{"compound": "free-standing (001) slab of tetragonal (P42/nmc) HfO2 with 6 cation layers", "system": "indexed using lattice constants 3.6 × 3.6 × 5.2 Å, O-to-N exchange, 1 × (3 O out, 2 N in) per face per lateral cell of 25 Å²", "method": "r2SCAN+rVV10", "remark": "not checked against measurements; the film left that phase as it relaxed, and what it became depends on the search", "cation Bader charge averaged over cation layer 1 on both sides (layer 1 = outermost) [e]": 2.46, "cation Bader charge averaged over cation layer 2 on both sides (layer 1 = outermost) [e]": 2.56, "cation Bader charge averaged over cation layer 3 on both sides (layer 1 = outermost) [e]": 2.66}